DFT results

Compound  Symmetry  System  lab value  Method  Result
CuCoNi  I4mm  -  -  SevenNet-l3i5 (machine-learned potential)  V/N 11.1 Å³ per atom
α-quartz SiO2  -  (0001) plane strained biaxially by +2%, remaining dimensions unchanged  unstrained SiO2 (quartz, P3121): static permittivity = 4.5 (at 1.8 GHz)  PBE  static relative permittivity 4.5
orthorhombic SnSiO4  Cmmm  -  -  SevenNet-0 (machine-learned potential)  V/N 10.2 Å³ per atom
trigonal VInS2Se2  P3m1  cell parameters taken from BiVS2Se2  -  LDA  calculated E_gap 0.00 eV